compound; system; method; remark; segregation energy from the film's middle (negative if favorable) [eV per Lu]
free-standing wurtzite (P6_3mc) AlN(10-10) slab with 6 cation layers; 1 Lu (on Al) per 92 Å² 3×2 cell, clean faces, dopants in the first cation layer; one-shot HSE06 on r2SCAN+rVV10 orbitals and geometries; the same calculation in r2SCAN+rVV10 missed its lab check; -1.654